Computed values

Task: estimate the r2SCAN result for CuCo3Mg2 in #166.
Answer: (ρλ)_max (worst transport axis) 12.4 ×10⁻¹⁶ Ω m² and spin polarization P of the electric current 52 %

Q: What does r2SCAN+rVV10 give for Pt4Sr3Sb4 in #71?
A: The (ρλ)_max (worst transport axis) is 58.8 ×10⁻¹⁶ Ω m².

Q: What does r2SCAN give for Ca3AgAu3 in Imm2?
A: The (ρλ)_max (worst transport axis) is 24.4 ×10⁻¹⁶ Ω m².

Q: What does r2SCAN give for AuGe2 in Pnnm?
A: The (ρλ)_max (worst transport axis) is 36.3 ×10⁻¹⁶ Ω m².